DFT results

1. Hf, thin (10-10)-oriented layer, thickness ≈ 11 Å, Zr substituted for the outermost Hf: DFT-PBEsol work function 3.19 eV